First-principles data

DFT (PBE) run on trigonal GaB2AsSb2 (P3m1) finished: lowest optical phonon frequency at Γ (imaginary shown as negative) = 48.78 cm^-1